Computed values

r²SCAN predicts that W₂AcRbO₈ (space group C2/m) has a W 5d PDOS per atom integrated over occupied states of 3.1, a centroid of the occupied W 5d PDOS (E_VBM = 0) of -3.77 eV, an O 2p PDOS per atom integrated over occupied states of 4.8 and a centroid of the occupied O 2p PDOS (E_VBM = 0) of -2.04 eV.

r²SCAN gives Cr3NiAs4 (space group P2/m) an As 4p PDOS per atom integrated over occupied states of 3.8 and a centroid of the occupied As 4p PDOS (E_F = 0) of -3.56 eV.

r2SCAN+rVV10 gives ZrTl₄S₄ (space group P1̄) a Tl 6s PDOS per atom integrated over occupied states of 1.8, a centroid of the occupied Tl 6s PDOS (E_VBM = 0) of -4.16 eV, a Tl 6p PDOS per atom integrated over occupied states of 1.1, a Zr 4d PDOS per atom integrated over occupied states of 2.5, a S 3p PDOS per atom integrated over occupied states of 4.6 and a centroid of the occupied S 3p PDOS (E_VBM = 0) of -2.07 eV.

r²SCAN predicts that YScAuIn (space group F-43m) has an Y 4d PDOS per atom integrated over occupied states of 2.2, a centroid of the occupied Y 4d PDOS (E_F = 0) of -2.52 eV, a Sc 3d PDOS per atom integrated over occupied states of 1.7, a centroid of the occupied Sc 3d PDOS (E_F = 0) of -1.91 eV, an Au 5d PDOS per atom integrated over occupied states of 9.6 and a centroid of the occupied Au 5d PDOS (E_F = 0) of -4.88 eV.